Si diffusion along the Σ3 (111)[1-10] symmetric tilt grain boundary in bcc Mo
functional: RPBE
remark: the same calculation in r2SCAN missed its lab check
energy of substitutional Si above the most favourable Si configuration there: 0.00 eV
Si interstitial(cy) energy relative to the Si ground-state configuration there: 0.12 eV

Si diffusion along the Σ11 (332)[1-10] symmetric tilt grain boundary in fcc Al
functional: r²SCAN
remark: this method missed its lab check
energy of substitutional Si above the most favourable Si configuration there: 0.00 eV
relative energy of the substitutional Si–vacancy pair on Al sites, referenced to the most stable Si state there: 0.42 eV
Si interstitial(cy) energy relative to the Si ground-state configuration there: 0.19 eV